DFT results

amorphous InGaZnO4 of low density (5.24 g/cm³), O atom (bonded to 1 In and 2 Zn; 3.75 Å from the defect) at an O vacancy (charge +2; the missing O was bonded to 1 In and 3 Zn; nearest metals In at 2.2 Å, Zn at 2.3 Å, Zn at 2.4 Å, Zn at 2.5 Å and Ga at 3.6 Å); r²SCAN (remark: such values missed their lab check; a learned potential made the glass; includes a lasting rearrangement of the glass; the sign means little, as η is near 1); ¹⁷O quadrupole coupling constant (C_Q) 4.15 MHz; quadrupolar asymmetry parameter ηQ 0.94
amorphous Ga2O3 (a-Ga2O3), O atom (bonded to 3 Ga; 3.62 Å from the defect) (the higher in coupling of 2 such) at interstitial H (charge -1; as a hydroxyl; nearest metals Ga at 2.4 Å, Ga at 2.7 Å, Ga at 2.8 Å, Ga at 2.9 Å and Ga at 3.1 Å); HSE06 on r²SCAN geometries (remark: such values missed their lab check; a learned potential made the glass; metals trap two of the electrons, and in HSE06 such forms are almost never as stable as charge +1); ¹⁷O quadrupole coupling constant (C_Q) 6.29 MHz
amorphous phase of In-Ga-Zn-O with 4:2:3 cation stoichiometry, O atom (bonded to 2 In and 2 Zn; 3.95 Å from the defect) at interstitial H (charge -1; as a hydroxyl; nearest metals In at 2.3 Å, Zn at 2.5 Å, In at 2.6 Å, Zn at 2.8 Å and In at 2.9 Å); r²SCAN (remark: such values missed their lab check; a learned potential made the glass; metals trap two of the electrons, and in HSE06 such forms are almost never as stable as charge +1; includes a lasting rearrangement of the glass; the sign means little, as η is near 1); ¹⁷O quadrupole coupling constant (C_Q) 1.77 MHz; quadrupolar asymmetry parameter ηQ 0.93
amorphous phase of In-Ga-Zn-O with 3:1:2 cation stoichiometry, O atom (bonded to 4 In and 1 Zn; to 3 In and 1 Zn without the defect; 3.89 Å from the defect) at an O vacancy holding one H (charge +1; as H on metal; the missing O was bonded to 3 In and 1 Ga; nearest metals In at 2.0 Å, In at 2.2 Å, In at 2.3 Å, Ga at 2.8 Å and Zn at 3.2 Å); HSE06 on r²SCAN geometries (remark: such values missed their lab check; a learned potential made the glass; the sign means little, as η is near 1); ¹⁷O quadrupole coupling constant (C_Q) 1.72 MHz
amorphous phase of In-Ga-Zn-O with 1:3:2 cation stoichiometry, O atom (bonded to 1 In, 2 Ga and 1 Zn at 1.88 to 2.19 Å), defect-free, quenched sample 3; LAK on r²SCAN geometries (remark: such values missed their lab check; a learned potential made the glass); ¹⁷O quadrupole coupling constant (C_Q) -2.27 MHz
amorphous phase of In-Ga-Zn-O with 5:1:6 cation stoichiometry, O atom (neighbours Zn at 1.96 Å (which has 4 O), Zn at 2.02 Å (4 O), In at 2.09 Å (4 O), Zn at 2.10 Å (4 O); 2.3 Å from the defect) at an O vacancy (charge 0; the missing O was bonded to 2 In and 2 Zn; nearest metals Zn at 2.1 Å, In at 2.3 Å, Zn at 2.3 Å, In at 2.5 Å and Zn at 2.9 Å); r²SCAN (remark: such values missed their lab check; a learned potential made the glass; it may ionize in a larger cell); ¹⁷O quadrupole coupling constant (C_Q) -2.15 MHz; quadrupolar asymmetry parameter ηQ 0.30
amorphous In-Ga-Zn oxide (In:Ga:Zn = 1:2:1), O atom (bonded to 2 In and 1 Ga; 2.53 Å from the defect) at interstitial H (charge -1; as a hydroxyl; nearest metals In at 2.6 Å, Ga at 2.6 Å, In at 2.6 Å, Ga at 2.9 Å and Ga at 3.3 Å); HSE06 on r²SCAN geometries (remark: such values missed their lab check; a learned potential made the glass; metals trap two of the electrons, and in HSE06 such forms are almost never as stable as charge +1; includes a lasting rearrangement of the glass); ¹⁷O quadrupole coupling constant (C_Q) 5.07 MHz
amorphous In-Ga-Zn oxide (In:Ga:Zn = 1:1:2), O atom (bonded to 1 In and 3 Zn; 2.69 Å from the defect) at interstitial H (charge -1; as H on metal; nearest metals In at 1.8 Å, In at 2.0 Å, In at 2.9 Å, Zn at 3.0 Å and Zn at 3.0 Å); LAK on r²SCAN geometries (remark: such values missed their lab check; a learned potential made the glass; usually not the lowest form at this charge; includes a lasting rearrangement of the glass); ¹⁷O quadrupole coupling constant (C_Q) 1.81 MHz
amorphous In-Ga oxide (In:Ga = 1:1), O atom (bonded to 2 In and 1 Ga; 2.89 Å from the defect) at interstitial H (charge -1; as H on metal; nearest metals In at 1.7 Å, In at 2.0 Å, Ga at 3.2 Å, Ga at 3.5 Å and In at 3.5 Å); LAK on r²SCAN geometries (remark: such values missed their lab check; a learned potential made the glass; usually not the lowest form at this charge; includes a lasting rearrangement of the glass); ¹⁷O quadrupole coupling constant (C_Q) 2.91 MHz
amorphous In2O3 (a-In2O3), O atom (bonded to 4 In at 2.15 to 2.55 Å), defect-free, quenched sample 2; HSE06 on r²SCAN geometries (remark: such values missed their lab check; a learned potential made the glass); ¹⁷O quadrupole coupling constant (C_Q) 2.85 MHz
amorphous phase of In-Ga-Zn-O with 5:1:3 cation stoichiometry, O atom (bonded to 2 In, 1 Ga and 1 Zn at 1.93 to 2.37 Å), defect-free, quenched sample 4; r²SCAN (remark: such values missed their lab check; a learned potential made the glass); ¹⁷O quadrupole coupling constant (C_Q) -2.06 MHz; quadrupolar asymmetry parameter ηQ 0.23
amorphous phase of In-Ga-Zn-O with 4:1:1 cation stoichiometry, O atom (bonded to 4 In at 2.12 to 2.40 Å), defect-free, quenched sample 4; r²SCAN (remark: such values missed their lab check; a learned potential made the glass); ¹⁷O quadrupole coupling constant (C_Q) 2.51 MHz; quadrupolar asymmetry parameter ηQ 0.27
In-Zn-O in the amorphous phase (In:Zn at. ratio 1:1), O atom (bonded to 3 In at 2.03 to 2.11 Å), defect-free, quenched sample 4; r²SCAN (remark: such values missed their lab check; a learned potential made the glass); ¹⁷O quadrupole coupling constant (C_Q) 5.04 MHz; quadrupolar asymmetry parameter ηQ 0.20
amorphous In-Ga-Zn oxide (In:Ga:Zn = 2:1:1), O atom (bonded to 2 In, 1 Ga and 1 Zn at 1.84 to 2.47 Å), defect-free, quenched sample 1; LAK on r²SCAN geometries (remark: such values missed their lab check; a learned potential made the glass); ¹⁷O quadrupole coupling constant (C_Q) 3.66 MHz
amorphous In-Ga-Zn oxide (In:Ga:Zn = 10:1:1), O atom (bonded to 3 In; 3.03 Å from the defect) at interstitial H (charge -1; as H on metal; nearest metals In at 1.8 Å, In at 2.1 Å, Ga at 2.9 Å, In at 3.6 Å and In at 3.7 Å); LAK on r²SCAN geometries (remark: such values missed their lab check; a learned potential made the glass; usually not the lowest form at this charge); ¹⁷O quadrupole coupling constant (C_Q) 3.53 MHz
In-Ga-O in the amorphous phase (In:Ga at. ratio 2:1), O atom (bonded to 2 In and 1 Ga; 3.04 Å from the defect) at an O vacancy (charge +2; the missing O was bonded to 3 In and 1 Ga; nearest metals In at 2.1 Å, Ga at 2.1 Å, In at 2.4 Å, In at 2.7 Å and Ga at 3.1 Å); LAK on r²SCAN geometries (remark: such values missed their lab check; a learned potential made the glass); ¹⁷O quadrupole coupling constant (C_Q) 4.02 MHz
In-Ga-O in the amorphous phase (In:Ga at. ratio 3:1), O atom (bonded to 4 In at 2.08 to 2.28 Å), defect-free, quenched sample 1; r²SCAN with semicore states (remark: such values missed their lab check; a learned potential made the glass); ¹⁷O quadrupole coupling constant (C_Q) 1.62 MHz
amorphous In-Ga oxide (In:Ga = 1:2), O atom (bonded to 1 In and 2 Ga at 1.84 to 2.21 Å), defect-free, quenched sample 2; HSE06 on r²SCAN geometries (remark: such values missed their lab check; a learned potential made the glass); ¹⁷O quadrupole coupling constant (C_Q) -2.97 MHz
amorphous Ga-Zn oxide (Ga:Zn = 2:1), O atom (bonded to 2 Ga and 1 Zn; 3.95 Å from the defect) at interstitial H (charge +1; as a hydroxyl; nearest metals Zn at 2.2 Å, Zn at 2.4 Å, Zn at 2.5 Å, Ga at 2.7 Å and Zn at 2.9 Å); LAK on r²SCAN geometries (remark: such values missed their lab check; a learned potential made the glass); ¹⁷O quadrupole coupling constant (C_Q) 5.31 MHz
amorphous phase of In-Ga-Zn-O with 3:2:1 cation stoichiometry, O atom (bonded to 3 In and 1 Ga; 3.19 Å from the defect) at an O vacancy (charge +2; the missing O was bonded to 2 In and 1 Ga; nearest metals In at 2.0 Å, In at 2.4 Å, Ga at 2.6 Å, Ga at 3.0 Å and Ga at 3.4 Å); LAK on r²SCAN geometries (remark: such values missed their lab check; a learned potential made the glass); ¹⁷O quadrupole coupling constant (C_Q) -3.88 MHz